First-principles data

tetragonal Mg$_{2}$Bi (space group No. 139) | PBE | formation energy -0.05 eV per atom
orthorhombic IrWO$_{5}$ (space group No. 38) | MACE-MPA-0 (machine-learned potential) | lowest optical phonon at the zone centre (negative if imaginary) 68.27 cm⁻¹
tetragonal InAuSe (space group No. 123) | WC (remark: doubtful) | density of states within about 0.2 eV of the Fermi level 0.518 states/eV per atom | mean Fermi velocity 6.416 10⁵ m/s
tetragonal BaPbHf$_{2}$O$_{6}$ (space group No. 123) | PBE (remark: doubtful) | hole mass (harmonic mean over directions) 0.567 m_e